Within r2SCAN+rVV10, an adatom of S on free-standing monolayer GeS (puckered) (remark: not checked against measurements) is found to have a formation energy when neutral (from α-S) of 0.07 eV, a formation energy when neutral (Ge-rich) of 0.39 eV and a formation energy when neutral (S-rich) of 0.07 eV. An O atom (bonded to 2 Ga and 1 Zn; 2.96 Å from the defect) at an O vacancy holding two H (charge +2; as one H on metal and a hydroxyl; the missing O was bonded to 2 Ga and 2 Zn; nearest metals Ga at 1.8 Å, Ga at 1.9 Å, Zn at 2.6 Å, Zn at 3.4 Å and Zn at 3.6 Å) in low-density a-InGaZnO₄ model with ρ = 5.24 g·cm⁻³ was studied in HSE06 on r2SCAN geometries (remark: such values missed their lab check; a learned potential made the glass; includes a lasting rearrangement of the glass), where its quadrupole coupling C_Q of ¹⁷O equals 5.42 MHz. The reaction ZnCl2* + NMe3(g) → ZnCl2(NMe3)* at a top Zn atom (originally bonded to 3 O) on bare wz-ZnO(101̄0) (periodic surface cell, 1.34 nm² in area) was studied in rev-vdW-DF2//r2SCAN+rVV10 (remark: not checked against measurements; a state may be metastable), where its reaction energy of the ligand's uptake equals -1.14 eV. Within DD-RSH-CAM, interstitial W in trigonal Te in P3121 (remark: an unsure finite-size correction; a lower state may be missing; spin-orbit coupling matters here, and is left out; less sure for a partly filled d or f shell; a charge may not be stable; this method missed its lab check) is found to have a transition level above valence band (+3/+1) of 0.03 eV and a transition level below conduction band (+3/+1) of 0.41 eV. the Σ57 (445)[1-10] symmetric tilt grain boundary in fcc Al was studied in r²SCAN, where its radius of the largest interstitial hole, to the nearest nucleus equals 2.29 Å. Within harmonic transition-state theory on r2SCAN+rVV10//rev-vdW-DF2, the elementary step *BH → *B + *H on Cu(111) (remark: the same calculation in rev-vdW-DF2 missed its lab check on barriers) is found to have a log10 of the forward rate constant in s⁻¹ (200 °C) of 1.0, a log10 of the forward rate constant in s⁻¹ (300 °C) of 3.1, a log10 of the forward rate constant in s⁻¹ (400 °C) of 4.6 and a log10 of the backward rate constant in s⁻¹ (300 °C, per site at unit coverages) of 10.0. The etch step *TiCl2 + HCl(g) → *TiCl2-Cl + H (on 1 O) (HCl splitting its H-Cl bond) on chlorinated rutile TiO2(110), with 2.6 terminal Cl and 2.6 bridging Cl per nm² (at a site where one Ti atom starts bonded to O at 1.83, O at 1.84, O at 1.96, O at 2.01, Cl at 2.47, Cl at 2.50 Å, 1.15 nm² cell) was studied in r2SCAN+rVV10 (remark: not checked against measurements; a higher saddle may lie on the way; includes the strain of a crowded layer; other bonds change too; sensitive to the slab's thickness; the product isn't quite the equation's; the saddle covers only a later part of the step; the saddle covers only part of the step), where its reverse barrier equals 0.89 eV. Within transition-state theory on rev-vdW-DF2//r2SCAN+rVV10, the reaction O-H* + HfCl4 → O-HfCl3* + HCl on α-cristobalite SiO2(101) with 4.9 single silanols per nm² (1.63 nm² cell, gas at 10 Pa) (remark: this method missed its lab check on sticking probabilities; a higher saddle may lie on the way) is found to have a log10 of the net rate per site in s⁻¹, ignoring competing reactions (150 °C) of 4.2, a log10 of the net rate per site in s⁻¹, ignoring competing reactions (250 °C) of 4.1, a log10 of the net rate per site in s⁻¹, ignoring competing reactions (350 °C) of 3.8 and a log10 of the net rate per site in s⁻¹, ignoring competing reactions (450 °C) of 3.4. An As atom (bonded to 3 H, and to Rh of the surface) of intact adsorbed AsH3 on uncovered (111) face of rhodium (coverage 1.01 × 10¹⁴ cm⁻²) was studied in RPBE ΔSCF on r2SCAN+rVV10 geometries (remark: not checked against measurements; at best metastable, as a reacted form is lower), where its core-level As 3d5/2 binding-energy shift (relative to As bonded to 3 H in gaseous AsH3, after adding the adsorbate-free surface's work function) equals -1.47 eV. V_N defect in the interface region of Si₃N₄ on Si(001) (0.1 Å into the Si from interface 1, total charge +1, reaction: among the atoms of the N vacancy + H2, a step that breaks H-H and forms Si-H and Si-H) was studied in r²SCAN (remark: one path at one site in one model; a more direct path may be much lower; only H's modes are counted; not checked against measurements), where its zero-point correction to the forward barrier (with hydrogen) equals -0.035 eV, its zero-point correction to the forward barrier (with deuterium) equals -0.025 eV, its zero-point correction to the reverse barrier (with hydrogen) equals -0.065 eV, its zero-point correction to the reverse barrier (with deuterium) equals -0.046 eV, its zero-point correction to the reaction energy (with hydrogen) equals 0.031 eV and its zero-point correction to the reaction energy (with deuterium) equals 0.022 eV. the gas-phase dissociation SnMe3(OSiH3)⁻ → SnMe3⁻ + SiH3O was studied in ωB97M-V//ωB97X-D3(BJ) (remark: not checked against measurements; the ion is at best metastable; a dipole-bound anion wouldn't show in this basis), where its dissociation energy at 0 K equals 2.74 eV. Within r²SCAN, indium-doped wurtzite Al₀.₈₃Sc₀.₁₇N (4.17% of cation sites) (stress-free, Al₃₈Sc₈In₂N₄₈ SQS supercell, one configuration) (remark: not checked against measurements) is found to have a lattice constant a of 3.197 Å and a lattice constant c of 5.054 Å. Within ωB97X-V, the gas-phase silylation TS for MoOF₄ + SiH₄ → MoO(SiH₃)F₃ + HF (singlet-state reaction) is found to have a Mo-F distance (breaking bond) of 2.14 Å, a Mo-F Mayer bond order (breaking bond) of 0.40, a H-Si distance (breaking bond) of 1.80 Å, a H-Si Mayer bond order (breaking bond) of 0.34, a Mo-Si distance (forming bond) of 2.85 Å and a Mo-Si Mayer bond order (forming bond) of 0.60. the dissociation of GaBrI into GaBr and I in the gas phase was studied in CCSD(T)//ωB97X-D3(BJ) (remark: not checked against measurements), where its bond dissociation energy at 0 K equals 0.85 eV. Within PBEsol ΔSCF on r2SCAN+rVV10 geometries, a surface Hf atom (bonded to 6 O, and to I of the adsorbate; 3.1 Å below the adsorbate-free surface's top heavy atom) beside intact adsorbed HfI4 on amorphous HfO₂ with a surface OH density of 6.7 nm⁻² (coverage 0.84 × 10¹⁴ cm⁻²) (remark: its lab check passed, but had no case like this; one small patch, and a learned potential made the glass; less sure for a transition metal in a compound) is found to have a core-level Hf 4f7/2 binding-energy shift (relative to the substrate's own line) of 0.34 eV. An In atom (bonded to 6 O; 2.54 Å from the defect) at interstitial H (charge +1; as a hydroxyl; nearest metals Ga at 2.5 Å, In at 2.5 Å, In at 2.6 Å, Ga at 2.7 Å and In at 2.8 Å) in amorphous indium gallium zinc oxide with an atomic ratio of In:Ga:Zn = 4:2:3 was studied in r²SCAN (remark: such values missed their lab check, which had only other elements; a learned potential made the glass), where its quadrupole coupling C_Q of ¹¹⁵In equals -130 MHz and its field-gradient asymmetry η equals 0.85. Within rev-vdW-DF2//r2SCAN+rVV10, the reaction Ga* + 3 F* + 2 NH3(g) → Ga vacancy + GaF3(NH3)2(g) at a top Ga atom (originally bonded to 3 F and 2 O) on fluorinated β-Ga2O3(010), with 11.6 F per nm² (1.37 nm² cell) (remark: not checked against measurements; the surface is metastable, as it has a lower form) is found to have an overall reaction energy per atom removed of 1.56 eV. Within r2SCAN+rVV10, the reaction aniline → NHPh* + H* (by N-H scission, opening one of the surface's Si-Si bonds) on (110)-oriented silicon terminated with one hydrogen per topmost surface atom (1.25 nm² of surface per supercell) is found to have a length of the new H-Si bond in the product of 1.50 Å and a length of the new N-Si bond in the product of 1.74 Å. Within TASK, a Si dangling bond (backed by two Si and one O) near the interface of Al-doped HfO2/SiO2 on Si(001) (0.6 Å into the Si from interface 1, the upper (001) face of Si against SiO2) (remark: one site in one model; one charge is only metastable; the same calculation in HSE06 failed its lab check) is found to have a transition level above valence band of Si (+1/0) of -0.11 eV. Within ωB97X-D3(BJ), the reactant complex of the gas-phase ligand exchange RhCl(CO)2 + Al(N(CH3)2)3 → Rh(N(CH3)2)(CO)2 + Al(N(CH3)2)2Cl (singlet) is found to have a Rh-Cl distance (bond that the reaction breaks) of 2.32 Å, a Rh-Cl Mayer bond order (bond that the reaction breaks) of 0.81, a Al-N distance (bond that the reaction breaks) of 1.88 Å, a Al-N Mayer bond order (bond that the reaction breaks) of 0.76, a Rh-N distance (bond that the reaction forms) of 2.14 Å and a Rh-N Mayer bond order (bond that the reaction forms) of 0.34. Within binary-encounter-Bethe (BEB) theory on Hartree-Fock orbitals with an ωB97M-V threshold, gaseous GaMe3(OH2) (name: aquatrimethylgallium) (remark: not checked against measurements) is found to have an electron-impact ionization rate coefficient (Maxwellian electrons, kT = 2 eV) of 3.8e-16 m³/s, an electron-impact ionization rate coefficient (Maxwellian electrons, kT = 3 eV) of 2.9e-15 m³/s, an electron-impact ionization rate coefficient (Maxwellian electrons, kT = 5 eV) of 1.9e-14 m³/s and an electron-impact ionization rate coefficient (Maxwellian electrons, kT = 10 eV) of 9.9e-14 m³/s. Within rev-vdW-DF2, N* on W(110) (remark: this method missed its lab check) is found to have a formation energy (against NH3(g) and H2(g)) of -1.09 eV. defective SrTiO₃ in the perovskite structure with 1 O vacancy and 1 Ti-site Mg per 4 f.u. (most favorable arrangement found, cell and ions relaxed, space group Pm, pseudo-cubic axes with a ≤ b ≤ c, monodomain fixed-strain response at 0 K) was studied in LDA (remark: the same calculation in r2SCAN+rVV10 missed its lab check; the cell is polar, so this may be a frozen ferroelectric's response; omits the quantum motion that keeps real SrTiO3 non-polar), where its permittivity between fields of ±1 MV/cm (along c) equals 121, its polarization induced by 1 MV/cm (along c, in the stiffer sense) equals 7.52 μC/cm², its energy density stored at 1 MV/cm (along c, in the stiffer sense) equals 3.16 J/cm³, its polarization induced by 1 MV/cm (along c, in the softer sense) equals 13.65 μC/cm² and its energy density stored at 1 MV/cm (along c, in the softer sense) equals 5.51 J/cm³. Trichloro(cyclopentadienyl)hafnium adsorbed on hydroxylated m-ZrO₂(1̄11) with 4.5 bridging OH/nm² (1.33 nm² of surface per supercell) was studied in r2SCAN+rVV10 (remark: includes a rearrangement of the surface), where its shortest distance from the molecule's Hf to the surface's O equals 2.11 Å, its shortest distance from the molecule's Cl to the surface's Zr equals 2.78 Å, its shortest distance from the molecule's Cl to the surface's H equals 1.97 Å, its elongation of the molecule's most stretched Hf-Cl bond on adsorption equals 12 % and its net Bader charge of the adsorbed molecule equals -0.10 e. the gas-phase dissociative electron attachment e⁻ + GeCl2I → GeClI + Cl⁻ was studied in CCSD(T)//ωB97X-D3(BJ) (remark: not checked against measurements), where its thermochemical threshold energy at 0 K equals -1.48 eV. Tricarbonyl(2,3-dimethylbutadiene)ruthenium adsorbed on a full inhibitor layer of bis(dimethylamino)dimethylsilane (bound by SiMe2(NMe2)2 → SiC4H12N* + C2H6N*; 1.1 per nm²), less one molecule per cell, on bare (100) face of TiN (1.78 nm² of surface per supercell) was studied in r2SCAN+rVV10 (remark: not checked against measurements), where its molecular adsorption energy (negative if bound) equals -1.70 eV. ZrCuSiAs in P4/nmm (at the r2SCAN equilibrium geometry) was studied in LAK, where its mean Fermi velocity equals 7.19 ×10⁵ m/s. the reaction CH* → C* + H* on Si-terminated NbSi2(10-12) was studied in harmonic transition-state theory on optB88-vdW//rev-vdW-DF2 (remark: the same calculation in rev-vdW-DF2 missed its lab check on barriers), where its log10 of the forward rate constant in s⁻¹ (200 °C) equals -2.3, its log10 of the forward rate constant in s⁻¹ (300 °C) equals 0.4, its log10 of the forward rate constant in s⁻¹ (400 °C) equals 2.3 and its log10 of the backward rate constant in s⁻¹ (300 °C, per site at unit coverages) equals 4.7. Within scalar-relativistic LDA, a pair of neutral Y and Re atoms in vacuum (energies in the center-of-mass system, classical scattering by the repulsive branch of the lowest state identified) (remark: not checked against measurements) is found to have a momentum-transfer cross section (at 100 eV) of 4.74 Å², a momentum-transfer cross section (at 300 eV) of 3.20 Å², a momentum-transfer cross section (at 1000 eV) of 1.87 Å² and a momentum-transfer cross section (at 3000 eV) of 1.04 Å². the reaction AlClI2* → AlI2* + Cl* on Al/Sc-terminated Al3Sc(111) was studied in RPBE//rev-vdW-DF2, where its activation barrier from the adsorbed reactant equals 0.23 eV and its energy of the transition state relative to the gas-phase reactant equals -0.93 eV. Within HSE06, missing O atom near the interface of amorphous HfO₂ with amorphous In₂O₃ (1.0 Å from interface 1 on the amorphous HfO₂ side) (remark: one site in one model; one charge is only metastable; this method missed its lab check) is found to have a transition level above valence band of amorphous In2O3 (+1/0) of 2.88 eV. Within RPBE//r2SCAN+rVV10, the removal of one surface atom as CH(g) on initially unpassivated, dimerized diamond (100) in the symmetric (2×1) structure, after adsorbing 2.0 hydrogen atoms per nm² (periodic surface cell, 1.01 nm² in area) (remark: not checked against measurements; an upper bound; its electronic state is in doubt; r2SCAN+rVV10's magnetism here may be an artefact) is found to have a removal energy (at the easiest site found, with any ligands taken from the surface) of 9.73 eV.